Simulation summary

RPBE predicts that a (010)-oriented surface of orthorhombic titanium tungsten silicide (TiWSi4) [Amm2] (8.4 Å slab) has a DOS within ~0.2 eV of EF of 0.587 states/eV per atom.
PBEsol predicts that orthorhombic Li4CaPbTa4O14 [Cmmm] (remark: doubtful: the cell and its end members may not have kept one structure) has an excess enthalpy over a mechanical mixture of I4/mmm Li2PbTa2O7 and I4/mmm Li2CaTa2O7 of 2.434 meV per atom.